Relaxed structures from a DFT study of interstitial Be at the Sb core of the 90° Shockley partial in GaSb (F-43m)

They can include metastable forms and reference structures, such as a clean host or a free molecule. Learned potentials proposed many of the starting structures, and made any amorphous part.

The defect in the dipole's cell (BeGa288Sb288, charge +1), relaxed in r2SCAN:
577
Lattice="21.2393 -21.3152 0.0118 23.7565 21.3152 -0.032 0 0 17.3492" pbc="T T T"
Sb 22.115 -18.202 0.011
Ga 24.593 -17.302 0.013
Sb 16.966 -14.636 0.007
Sb 24.48 -14.646 0.01
Ga 19.477 -13.748 0.013
Ga 26.948 -13.713 0.004
Sb 11.882 -11.112 0.021
Sb 19.441 -11.086 0.01
Sb 26.914 -11.072 0.002
Ga 21.951 -10.204 0.008
Sb 29.422 -7.562 -0.003
Sb 21.987 -7.543 0.011
Ga 16.984 -6.65 0.004
Ga 24.495 -6.651 0.008
Ga 31.915 -6.709 0.014
Ga 9.31 -6.623 0.013
Sb 31.952 -4.063 0.008
Sb 9.221 -3.955 0.017
Sb 17.109 -3.988 0
Sb 24.62 -3.99 0.011
Ga 4.162 -3.097 0.012
Ga 19.661 -3.111 0.01
Ga 27.133 -3.093 0.005
Sb 20.016 -0.463 0.014
Ga 1.256 0.459 0.026
Ga 22.535 0.451 0.01
Sb 22.843 3.101 0.002
Sb 38.335 3.078 -0.001
Sb 15.509 3.231 0.002
Ga 33.062 3.928 0.021
Ga 25.363 4.01 -0.001
Ga 40.839 4.022 -0.017
Ga 17.986 4.051 0.002
Sb 33.085 6.616 -0.003
Sb 18.061 6.683 0
Sb 25.491 6.668 -0.003
Ga 35.625 7.502 -0.006
Ga 20.544 7.56 -0.007
Ga 28.01 7.556 -0.004
Sb 13.116 10.194 -0.014
Sb 20.576 10.206 -0.013
Sb 28.059 10.22 -0.008
Ga 15.615 11.015 -0.001
Ga 23.061 11.106 -0.014
Ga 30.575 11.108 -0.005
Sb 15.598 13.644 0.014
Sb 23.033 13.761 -0.024
Sb 30.557 13.777 -0.014
Ga 25.522 14.66 -0.018
Sb 25.423 17.319 -0.03
Ga 34.456 -3.311 0.108
Sb 3.791 -0.44 0.094
Ga 8.602 0.436 0.076
Ga 14.94 0.671 0.342
Sb 34.95 -0.721 0.472
Ga 12.653 0.662 1.345
Sb 37.522 -0.687 1.879
Sb 13.231 -3.865 2.005
Sb 11.867 3.153 2.027
Sb 30.62 -11.089 2.149
Ga 13.175 -6.556 2.095
Ga 38.005 -3.303 2.115
Ga 15.858 -3.051 2.145
Ga 26.323 0.459 2.143
Ga 42.562 0.496 2.099
Ga 7.031 4.063 2.122
Ga 14.28 4.144 2.134
Ga 9.412 7.597 2.102
Sb 19.304 13.714 2.141
Ga 21.776 14.62 2.146
Sb 21.679 17.275 2.125
Ga 24.142 18.193 2.137
Sb 23.809 20.856 2.148
Sb 18.378 -18.185 2.179
Ga 20.876 -17.288 2.184
Sb 20.744 -14.637 2.179
Sb 28.184 -14.613 2.155
Ga 15.643 -13.808 2.179
Ga 23.24 -13.749 2.176
Sb 15.645 -11.117 2.172
Sb 23.2 -11.093 2.174
Ga 33.115 -10.268 2.167
Ga 10.62 -10.171 2.188
Ga 18.169 -10.214 2.182
Ga 25.69 -10.192 2.176
Sb 33.103 -7.638 2.179
Sb 10.637 -7.471 2.177
Sb 18.213 -7.539 2.189
Sb 25.722 -7.54 2.176
Ga 35.606 -6.883 2.216
Ga 20.743 -6.659 2.183
Ga 28.218 -6.656 2.168
Sb 5.464 -3.964 2.189
Sb 20.877 -3.995 2.192
Sb 28.323 -3.999 2.177
Ga 23.408 -3.092 2.183
Ga 30.823 -3.132 2.19
Ga 7.973 -3.021 2.227
Sb 31.099 -0.475 2.173
Sb 16.404 -0.433 2.244
Sb 23.756 -0.443 2.177
Ga 18.894 0.443 2.205
Ga 5.097 0.465 2.247
Sb 34.239 3.021 2.244
Sb 4.594 3.107 2.17
Sb 19.14 3.098 2.172
Sb 26.619 3.112 2.156
Ga 36.898 3.807 2.166
Ga 21.634 3.999 2.171
Ga 29.176 3.982 2.151
Sb 36.878 6.534 2.167
Sb 21.757 6.656 2.163
Sb 29.279 6.656 2.154
Sb 14.345 6.755 2.168
Ga 31.818 7.531 2.171
Ga 16.843 7.551 2.17
Ga 24.254 7.561 2.164
Sb 16.855 10.181 2.174
Sb 24.304 10.221 2.158
Sb 31.858 10.218 2.16
Ga 19.333 11.069 2.155
Ga 26.807 11.119 2.158
Sb 26.792 13.783 2.153
Ga 29.3 14.685 2.16
Sb 35.59 -4.272 2.263
Sb 7.683 -0.356 2.413
Ga 33.562 0.438 2.366
Sb 12.667 -0.382 3.873
Ga 12.079 -2.979 4.226
Be 36.87 -0.261 4.188
Ga 10.669 4.109 4.225
Sb 22.131 -18.196 4.35
Sb 16.953 -14.661 4.347
Sb 24.483 -14.641 4.344
Ga 19.471 -13.766 4.348
Ga 26.962 -13.745 4.339
Sb 19.44 -11.105 4.344
Sb 26.918 -11.095 4.339
Ga 14.385 -10.17 4.329
Ga 21.951 -10.213 4.343
Ga 29.401 -10.211 4.325
Sb 21.994 -7.553 4.344
Sb 29.411 -7.568 4.338
Sb 14.409 -7.475 4.303
Ga 31.902 -6.734 4.348
Ga 24.499 -6.647 4.344
Sb 39.244 -4.103 4.302
Sb 24.633 -3.99 4.346
Ga 4.128 -3.114 4.346
Sb 3.774 -0.453 4.348
Sb 41.457 -0.515 4.274
Ga 1.271 0.469 4.325
Sb 15.43 3.099 4.278
Sb 22.856 3.104 4.334
Sb 8.2 3.229 4.324
Ga 17.917 3.978 4.334
Ga 25.379 4.01 4.328
Ga 40.837 3.997 4.321
Sb 18.032 6.631 4.337
Sb 10.65 6.739 4.254
Sb 25.506 6.674 4.326
Ga 20.521 7.526 4.331
Ga 35.606 7.494 4.33
Ga 13.124 7.6 4.335
Ga 28.027 7.569 4.323
Sb 13.117 10.224 4.336
Sb 20.561 10.179 4.324
Sb 28.083 10.241 4.321
Ga 23.048 11.086 4.327
Ga 30.605 11.149 4.327
Sb 23.02 13.743 4.32
Sb 30.621 13.837 4.321
Ga 18.068 14.567 4.314
Ga 25.509 14.641 4.319
Sb 25.399 17.298 4.311
Ga 20.449 18.125 4.309
Ga 24.608 -17.292 4.351
Sb 11.876 -11.119 4.352
Ga 16.955 -6.616 4.354
Ga 9.391 -6.504 4.354
Sb 31.945 -4.094 4.365
Sb 17.047 -3.942 4.364
Sb 9.417 -3.792 4.357
Ga 34.427 -3.306 4.422
Ga 19.62 -3.091 4.351
Ga 27.144 -3.086 4.352
Sb 19.978 -0.443 4.423
Sb 27.468 -0.437 4.356
Ga 15.15 0.427 4.394
Ga 22.524 0.452 4.361
Ga 29.994 0.475 4.38
Sb 38.309 3.031 4.354
Sb 30.392 3.112 4.355
Ga 32.975 3.957 4.403
Sb 33.059 6.633 4.363
Ga 15.624 11.021 4.353
Sb 15.611 13.644 4.376
Sb 34.593 -0.665 4.522
Ga 39.064 0.468 4.586
Ga 8.794 0.664 4.684
Ga 11.074 0.651 5.695
Sb 11.817 3.142 6.373
Ga 9.425 7.584 6.441
Sb 18.373 -18.211 6.518
Ga 20.868 -17.299 6.52
Sb 20.741 -14.644 6.519
Sb 28.184 -14.604 6.522
Ga 15.638 -13.805 6.511
Ga 23.238 -13.754 6.516
Sb 15.643 -11.117 6.493
Sb 23.198 -11.095 6.514
Sb 30.631 -11.093 6.486
Ga 10.616 -10.177 6.519
Ga 18.169 -10.224 6.508
Ga 25.69 -10.192 6.504
Ga 33.117 -10.239 6.511
Sb 18.218 -7.555 6.503
Sb 33.115 -7.61 6.519
Sb 10.634 -7.478 6.519
Sb 25.723 -7.537 6.512
Ga 35.608 -6.804 6.548
Ga 20.743 -6.669 6.507
Ga 13.168 -6.561 6.491
Ga 28.22 -6.647 6.51
Sb 5.438 -3.998 6.505
Sb 20.874 -4.009 6.504
Sb 28.332 -3.991 6.524
Sb 13.218 -3.868 6.479
Ga 38.068 -3.236 6.483
Ga 23.401 -3.103 6.507
Ga 30.833 -3.105 6.537
Ga 7.935 -3.049 6.505
Sb 37.577 -0.636 6.547
Sb 23.732 -0.453 6.514
Ga 26.234 0.48 6.5
Ga 42.6 0.463 6.477
Sb 4.594 3.122 6.51
Sb 19.117 3.085 6.506
Sb 26.592 3.125 6.509
Ga 36.886 3.838 6.522
Ga 14.302 4.004 6.463
Ga 21.626 3.983 6.5
Ga 29.135 4.024 6.516
Ga 7.042 4.076 6.52
Sb 21.753 6.644 6.5
Sb 36.873 6.552 6.494
Sb 14.326 6.654 6.483
Sb 29.26 6.684 6.506
Ga 16.815 7.517 6.505
Ga 24.254 7.544 6.497
Ga 31.798 7.552 6.526
Sb 16.845 10.158 6.521
Sb 24.301 10.205 6.494
Sb 31.849 10.232 6.506
Ga 19.327 11.052 6.493
Ga 26.805 11.099 6.492
Sb 19.306 13.699 6.484
Sb 26.781 13.761 6.486
Ga 21.777 14.619 6.493
Ga 29.286 14.656 6.485
Sb 21.685 17.277 6.494
Ga 24.152 18.2 6.485
Sb 23.879 20.868 6.488
Sb 35.626 -4.183 6.587
Ga 15.811 -3.013 6.556
Sb 31.191 -0.461 6.57
Sb 7.345 -0.432 6.611
Ga 18.668 0.444 6.585
Ga 4.869 0.461 6.555
Sb 34.254 3.02 6.579
Sb 16.066 -0.352 6.739
Ga 33.771 0.387 6.804
Sb 11.07 -0.412 8.204
Sb 14.44 -7.528 8.637
Ga 11.721 -3.007 8.552
Sb 41.407 -0.484 8.62
Ga 29.892 0.479 8.644
Ga 38.945 0.479 8.561
Ga 10.685 4.09 8.559
Sb 10.642 6.718 8.609
Ga 13.128 7.559 8.646
Sb 22.125 -18.202 8.692
Ga 24.599 -17.3 8.689
Sb 16.956 -14.644 8.679
Sb 24.485 -14.644 8.684
Ga 19.469 -13.752 8.684
Ga 26.952 -13.71 8.677
Sb 11.87 -11.117 8.688
Sb 19.435 -11.092 8.683
Sb 26.918 -11.068 8.676
Ga 14.391 -10.209 8.664
Ga 21.946 -10.207 8.68
Ga 29.41 -10.201 8.654
Sb 29.428 -7.556 8.672
Sb 21.979 -7.548 8.683
Ga 16.977 -6.655 8.675
Ga 24.486 -6.654 8.68
Ga 31.921 -6.707 8.687
Ga 9.308 -6.623 8.688
Sb 31.981 -4.062 8.702
Sb 39.237 -4.136 8.662
Sb 9.22 -3.955 8.691
Sb 17.102 -3.993 8.67
Sb 24.603 -3.996 8.684
Ga 4.164 -3.101 8.691
Ga 19.652 -3.116 8.678
Ga 27.108 -3.09 8.678
Sb 20.002 -0.467 8.678
Sb 27.387 -0.437 8.679
Ga 1.28 0.461 8.729
Ga 22.513 0.454 8.667
Sb 8.264 3.113 8.659
Sb 22.84 3.102 8.676
Sb 30.373 3.106 8.686
Sb 38.315 3.066 8.662
Sb 15.512 3.23 8.674
Ga 32.97 3.939 8.734
Ga 17.991 4.048 8.675
Ga 25.36 4.011 8.68
Ga 40.826 4.016 8.65
Sb 33.052 6.622 8.699
Sb 18.064 6.68 8.675
Sb 25.491 6.67 8.675
Ga 35.595 7.496 8.663
Ga 20.547 7.559 8.669
Ga 28.009 7.558 8.682
Sb 13.121 10.189 8.65
Sb 20.576 10.207 8.668
Sb 28.057 10.221 8.671
Ga 15.61 11.039 8.686
Ga 23.064 11.099 8.664
Ga 30.575 11.103 8.68
Sb 15.588 13.674 8.714
Sb 23.035 13.754 8.662
Sb 30.557 13.774 8.665
Ga 18.065 14.544 8.657
Ga 25.525 14.654 8.659
Sb 25.426 17.312 8.654
Ga 20.421 18.162 8.654
Ga 34.476 -3.266 8.782
Sb 3.807 -0.442 8.78
Ga 8.601 0.435 8.754
Ga 14.946 0.67 9.013
Sb 34.893 -0.67 9.087
Ga 12.657 0.661 10.017
Sb 37.58 -0.612 10.542
Sb 13.231 -3.866 10.678
Sb 11.87 3.152 10.7
Sb 18.372 -18.195 10.843
Sb 20.741 -14.64 10.849
Sb 28.186 -14.613 10.828
Ga 23.235 -13.753 10.847
Sb 15.641 -11.118 10.842
Sb 23.194 -11.098 10.845
Sb 30.627 -11.089 10.819
Ga 33.129 -10.279 10.831
Ga 25.684 -10.199 10.847
Sb 33.122 -7.653 10.835
Sb 25.712 -7.548 10.846
Ga 28.206 -6.667 10.838
Ga 13.174 -6.557 10.768
Sb 28.3 -4.013 10.839
Ga 38.008 -3.216 10.803
Ga 15.858 -3.052 10.819
Sb 31.031 -0.48 10.803
Ga 26.185 0.477 10.844
Ga 42.532 0.474 10.807
Sb 4.596 3.107 10.847
Sb 19.141 3.094 10.846
Ga 36.887 3.832 10.839
Ga 21.634 3.996 10.848
Ga 7.032 4.063 10.797
Ga 14.283 4.144 10.807
Sb 36.866 6.548 10.822
Sb 21.758 6.653 10.84
Sb 14.345 6.755 10.841
Ga 9.416 7.597 10.774
Ga 16.844 7.55 10.843
Ga 24.254 7.56 10.843
Sb 16.855 10.182 10.848
Sb 24.305 10.22 10.838
Ga 19.334 11.072 10.84
Ga 26.807 11.12 10.839
Sb 19.302 13.717 10.838
Sb 26.793 13.783 10.833
Ga 21.773 14.628 10.826
Ga 29.301 14.686 10.838
Sb 21.674 17.283 10.82
Ga 24.139 18.194 10.817
Sb 23.794 20.854 10.827
Ga 20.865 -17.292 10.852
Ga 15.636 -13.808 10.851
Ga 10.617 -10.172 10.861
Ga 18.165 -10.215 10.854
Sb 10.636 -7.472 10.85
Sb 18.206 -7.542 10.861
Ga 35.598 -6.799 10.916
Ga 20.734 -6.663 10.855
Sb 5.466 -3.963 10.868
Sb 20.858 -4 10.864
Ga 23.383 -3.097 10.852
Ga 30.792 -3.138 10.856
Ga 7.975 -3.021 10.904
Sb 16.405 -0.434 10.919
Sb 23.665 -0.442 10.866
Ga 18.896 0.439 10.88
Ga 5.1 0.465 10.933
Sb 34.243 2.976 10.906
Sb 26.593 3.117 10.853
Ga 29.153 4 10.87
Sb 29.268 6.667 10.854
Ga 31.813 7.524 10.881
Sb 31.857 10.213 10.851
Sb 35.572 -4.167 10.981
Sb 7.685 -0.356 11.093
Ga 33.536 0.375 11.116
Sb 12.67 -0.381 12.548
Ga 38.7 0.433 12.821
Ga 12.082 -2.979 12.901
Sb 41.269 -0.467 12.914
Ga 10.671 4.109 12.899
Sb 10.65 6.739 12.928
Sb 22.117 -18.2 13.022
Ga 24.596 -17.3 13.024
Sb 16.96 -14.655 13.012
Sb 24.473 -14.651 13.017
Ga 19.471 -13.762 13.016
Ga 26.952 -13.763 13.011
Sb 11.876 -11.116 13.023
Sb 19.44 -11.101 13.016
Sb 26.902 -11.117 13.011
Ga 14.387 -10.167 13.001
Ga 21.949 -10.216 13.015
Ga 29.385 -10.249 12.995
Sb 21.986 -7.556 13.016
Sb 29.379 -7.616 13.004
Sb 14.409 -7.472 12.976
Ga 31.879 -6.842 13
Ga 24.488 -6.656 13.014
Ga 16.955 -6.615 13.029
Ga 9.394 -6.505 13.03
Sb 31.877 -4.227 12.995
Sb 39.218 -4.057 12.997
Sb 24.607 -4 13.013
Sb 17.044 -3.942 13.041
Sb 9.421 -3.793 13.033
Ga 4.127 -3.109 13.022
Ga 19.616 -3.093 13.031
Ga 27.11 -3.102 13.007
Sb 3.759 -0.451 13.027
Sb 27.373 -0.448 13.006
Ga 29.872 0.437 12.963
Ga 1.246 0.464 13.008
Sb 15.429 3.1 12.954
Sb 22.846 3.104 13.02
Sb 30.412 3.063 13.035
Sb 38.309 3.075 12.979
Sb 8.201 3.23 13
Ga 17.917 3.973 13.008
Ga 25.366 4.017 13.018
Ga 40.824 4.001 12.973
Sb 18.033 6.626 13.008
Sb 25.501 6.679 13.011
Ga 20.521 7.522 13.008
Ga 35.614 7.498 13
Ga 13.126 7.599 13.009
Ga 28.02 7.581 13.012
Sb 13.117 10.222 13.011
Sb 20.563 10.175 13.003
Sb 28.082 10.25 13.005
Ga 15.621 11.026 13.021
Ga 23.047 11.09 13.004
Ga 30.605 11.156 13.008
Sb 15.608 13.653 13.043
Sb 23.019 13.748 12.997
Sb 30.623 13.842 12.999
Ga 18.054 14.606 12.998
Ga 25.507 14.646 12.996
Sb 25.399 17.303 12.989
Ga 20.42 18.197 12.973
Ga 34.296 -3.296 13.149
Sb 19.958 -0.444 13.114
Ga 15.153 0.427 13.071
Ga 22.494 0.455 13.067
Ga 33.04 3.879 13.094
Sb 33.078 6.582 13.058
Ga 8.797 0.666 13.36
Sb 33.804 -0.7 13.609
Ga 11.077 0.652 14.37
Sb 31.196 -0.656 14.964
Sb 11.818 3.143 15.048
Ga 30.752 -3.255 15.147
Ga 37.964 -3.163 15.148
Sb 37.71 -0.492 15.072
Ga 42.491 0.457 15.108
Ga 14.301 4.007 15.14
Ga 9.423 7.579 15.117
Sb 21.668 17.3 15.147
Sb 23.803 20.871 15.147
Sb 18.35 -18.205 15.182
Ga 20.849 -17.305 15.19
Sb 20.731 -14.649 15.19
Sb 28.181 -14.607 15.196
Ga 23.228 -13.765 15.189
Ga 15.693 -13.748 15.179
Sb 15.669 -11.077 15.167
Sb 23.185 -11.108 15.188
Sb 30.627 -11.099 15.161
Ga 10.622 -10.18 15.195
Ga 18.19 -10.2 15.183
Ga 25.676 -10.214 15.178
Ga 33.116 -10.248 15.191
Sb 25.698 -7.564 15.183
Sb 33.109 -7.622 15.196
Sb 10.638 -7.481 15.196
Sb 18.229 -7.537 15.179
Ga 35.604 -6.817 15.214
Ga 20.753 -6.66 15.184
Ga 28.193 -6.701 15.176
Ga 13.171 -6.561 15.168
Sb 28.26 -4.055 15.18
Sb 5.439 -3.993 15.179
Sb 20.881 -4.001 15.183
Sb 13.22 -3.868 15.156
Ga 23.407 -3.1 15.187
Ga 7.937 -3.047 15.179
Ga 15.812 -3.013 15.234
Sb 23.741 -0.451 15.204
Ga 4.867 0.461 15.227
Ga 26.247 0.479 15.191
Sb 4.589 3.121 15.183
Sb 19.111 3.085 15.186
Sb 26.604 3.124 15.184
Ga 21.618 3.982 15.181
Ga 29.155 4.01 15.172
Ga 37.018 3.979 15.175
Ga 7.039 4.074 15.194
Sb 21.749 6.643 15.178
Sb 36.941 6.648 15.167
Sb 14.323 6.658 15.161
Sb 29.27 6.675 15.178
Ga 16.816 7.511 15.174
Ga 24.248 7.549 15.176
Ga 31.809 7.547 15.191
Sb 16.847 10.15 15.182
Sb 24.299 10.209 15.17
Sb 31.855 10.228 15.177
Ga 19.325 11.056 15.164
Ga 26.801 11.107 15.17
Sb 19.303 13.706 15.15
Sb 26.78 13.768 15.162
Ga 21.769 14.64 15.16
Ga 29.285 14.663 15.159
Ga 24.139 18.21 15.154
Sb 35.575 -4.19 15.251
Sb 7.344 -0.43 15.284
Ga 18.662 0.444 15.275
Sb 34.501 3.049 15.262
Sb 16.063 -0.352 15.422
Ga 35.256 0.472 15.46
Sb 11.071 -0.412 16.878
Ga 11.722 -3.007 17.227
Ga 38.897 0.469 17.233
Ga 10.684 4.09 17.235
Ga 14.402 -10.2 17.342
Ga 29.406 -10.206 17.33
Sb 14.446 -7.521 17.315
Sb 39.222 -4.108 17.283
Sb 41.371 -0.477 17.313
Sb 27.547 -0.45 17.289
Ga 30.129 0.46 17.258
Sb 8.262 3.114 17.333
Sb 30.46 3.104 17.312
Sb 10.64 6.719 17.286
Ga 13.124 7.564 17.326
Ga 18.06 14.562 17.313
Ga 20.414 18.171 17.317
